ilmenite-type LiTaO3 in R-3, rhombohedral, W_{Ta}, with 25% tungsten by PBEsol -> net μ_spin per cell 1 Bohr magnetons, largest atomic spin magnetic moment 0.597 Bohr magnetons
Li2PNO6 in R32, rhombohedral, Pt_{Li}, with 12.5% platinum by PBE -> net μ_spin per cell 1 Bohr magnetons, largest atomic spin magnetic moment 0.725 Bohr magnetons
In2AlSb3 in P3m1, trigonal, Cd_{Al}, substitution level 1/4 by HSEsol (remark: doubtful) -> net μ_spin per cell 0.000 Bohr magnetons, largest atomic spin magnetic moment 0.000 Bohr magnetons
anti-CdCl2-type Cs2O in R-3m, rhombohedral, F_{O}, biaxial ε_∥ = +2% on (0001), 8.33% F by PBEsol (remark: doubtful: the moment doesn't fit the electron count, so bands are partly filled on this k-mesh) -> net μ_spin per cell 0.751 Bohr magnetons, largest atomic spin magnetic moment 0.002 Bohr magnetons
CuAu-ordered GaP0.5As0.5, P_{i}^{0}, supercell of 32 atoms by LDA -> net μ_spin per cell 0.926 Bohr magnetons, largest atomic spin magnetic moment 0.101 Bohr magnetons
ZnSiO3 in Imm2, neutral Zn vacancy, 30-atom cell by PBEsol -> net μ_spin per cell 1.946 Bohr magnetons, largest atomic spin magnetic moment 0.185 Bohr magnetons
SnGeSiN4 in Cm, neutral Ge vacancy (6-fold site), 28-atom cell by PBE -> net μ_spin per cell 3.961 Bohr magnetons, largest atomic spin magnetic moment 0.410 Bohr magnetons
ordered In0.25Ga0.75Se0.5S0.5 in P3m1, trigonal, Sb_{Se} (site 1 of 2), substitution level 1/8 by vdW-DF (remark: doubtful) -> net μ_spin per cell 0.297 Bohr magnetons, largest atomic spin magnetic moment 0.050 Bohr magnetons
BaSr2Ti3O9 in P-3m1, trigonal, Cl_{O} (site 2 of 2), substitution level 1/18 by PBE0 (remark: doubtful) -> net μ_spin per cell 0.500 Bohr magnetons, largest atomic spin magnetic moment 0.120 Bohr magnetons
Pt3ZnO6 in Cmmm, orthorhombic, H_{i}^{0}, supercell of 30 atoms by PBEsol (remark: doubtful: the moment doesn't fit the electron count, so bands are partly filled on this k-mesh) -> net μ_spin per cell 0.775 Bohr magnetons, largest atomic spin magnetic moment 0.049 Bohr magnetons
ordered Ga0.5Al0.5As in R3m, rhombohedral, As_{Ga}^{0} (site 2 of 2), supercell of 32 atoms by rev-vdW-DF2 -> net μ_spin per cell 0.001 Bohr magnetons, largest atomic spin magnetic moment 0.000 Bohr magnetons
Sr2Co2O5 in P4/mmm, tetragonal, V_{Co}^{0} (14-fold site), supercell of 36 atoms by SCAN -> net μ_spin per cell 20.12 Bohr magnetons, largest atomic spin magnetic moment 2.605 Bohr magnetons
ordered Bi2S1.5Te1.5, P_{S} (3-fold site) in a sheet, substitution level 1/6 by LDA (remark: doubtful: the moment doesn't fit the electron count, so bands are partly filled on this k-mesh) -> net μ_spin per cell 0.780 Bohr magnetons, largest atomic spin magnetic moment 0.098 Bohr magnetons
ordered Li0.8Na0.2F in I4/mmm, tetragonal, Zn_{Li} (site 1 of 2), substitution level 1/20 by LDA (remark: doubtful: a missing or small moment may come from starting with too little spin, or none) -> net μ_spin per cell 0.000 Bohr magnetons, largest atomic spin magnetic moment 0.000 Bohr magnetons
ordered Hf0.5Zr0.5SiO4 in C2/m, monoclinic, V_{Si}^{0}, supercell of 36 atoms by r2SCAN -> net μ_spin per cell 4 Bohr magnetons, largest atomic spin magnetic moment 1.618 Bohr magnetons
MoWS4 in P-6m2, neutral Mo interstitial, under -1% of biaxial strain in the (0001) plane, 24-atom cell by r2SCAN (remark: doubtful) -> net μ_spin per cell 0.472 Bohr magnetons, largest atomic spin magnetic moment 0.313 Bohr magnetons
SiGe5N8 in Cc, neutral Ge vacancy (site 5 of 5), 28-atom cell by PBE+D3(BJ) -> net μ_spin per cell 3.999 Bohr magnetons, largest atomic spin magnetic moment 0.634 Bohr magnetons
ordered MgSn0.5Ge0.5O3 in R3, rhombohedral, V_{Sn}^{0}, supercell of 40 atoms by PBEsol -> net μ_spin per cell 4 Bohr magnetons, largest atomic spin magnetic moment 0.498 Bohr magnetons
HfSnS2Se2 in P3m1, trigonal, vanadium dopant on a tin site, substitution level 1/4 by LDA+U (remark: doubtful) -> net μ_spin per cell 0.000 Bohr magnetons, largest atomic spin magnetic moment 0.005 Bohr magnetons
MgGeO3 ilmenite, V_{Mg}^{0}, supercell of 40 atoms by WC -> net μ_spin per cell 2 Bohr magnetons, largest atomic spin magnetic moment 0.301 Bohr magnetons
anatase HfO2, V_{Hf}^{0}, supercell of 30 atoms by PBEsol -> net μ_spin per cell 4 Bohr magnetons, largest atomic spin magnetic moment 0.516 Bohr magnetons
B3P2As in I-4m2, neutral B vacancy (next to 4 P), 30-atom cell by r2SCAN0 (remark: doubtful) -> net μ_spin per cell 0.250 Bohr magnetons, largest atomic spin magnetic moment 0.028 Bohr magnetons
LiHS in Pmc21, P substituting for S (site 1 of 2), 1 in 8 by r2SCAN -> net μ_spin per cell 1 Bohr magnetons, largest atomic spin magnetic moment 0.362 Bohr magnetons
rutile GeO2 in P42/mnm, Ag substituting for Ge, 1 in 8 by PBEsol+D3 (remark: doubtful) -> net μ_spin per cell 0.500 Bohr magnetons, largest atomic spin magnetic moment 0.184 Bohr magnetons
In2AlP3 in I-4m2, Ru substituting for In, 1 in 10 by LDA (remark: doubtful: the moment doesn't fit the electron count, so bands are partly filled on this k-mesh) -> net μ_spin per cell 0.531 Bohr magnetons, largest atomic spin magnetic moment 0.234 Bohr magnetons
ordered TiCl1.5Br1.5, Sn_{Ti} in a sheet, substitution level 1/8 by RPBE -> net μ_spin per cell 5.998 Bohr magnetons, largest atomic spin magnetic moment 0.780 Bohr magnetons
MgIr2O4 in Fd-3m, cubic, Mg_{Ir}^{0}, supercell of 28 atoms by PBEsol (remark: doubtful) -> net μ_spin per cell 0.205 Bohr magnetons, largest atomic spin magnetic moment 0.045 Bohr magnetons
Li3GaAl2O6 in C2/m, monoclinic, Li_{Al}^{0}, supercell of 36 atoms by r2SCAN -> net μ_spin per cell 2 Bohr magnetons, largest atomic spin magnetic moment 0.263 Bohr magnetons
GeSi2N4 in Cc, monoclinic, N_{Ge}^{0}, supercell of 28 atoms by SCAN -> net μ_spin per cell 1 Bohr magnetons, largest atomic spin magnetic moment 0.329 Bohr magnetons
GeSi3O8 in Immm, Ag substituting for Si (site 1 of 2), 1 in 9 by PBEsol (remark: doubtful) -> net μ_spin per cell 0.499 Bohr magnetons, largest atomic spin magnetic moment 0.193 Bohr magnetons
Ga3P2As in P3m1, trigonal, Fe_{Ga} (next to 4 P), substitution level 1/12 by PBEsol (remark: doubtful: the moment doesn't fit the electron count, so bands are partly filled on this k-mesh) -> net μ_spin per cell 2.222 Bohr magnetons, largest atomic spin magnetic moment 1.896 Bohr magnetons
MgSiO3 in C2/m, monoclinic, Ga_{Mg}, substitution level 1/6 by PBE (remark: doubtful) -> net μ_spin per cell 0.463 Bohr magnetons, largest atomic spin magnetic moment 0.184 Bohr magnetons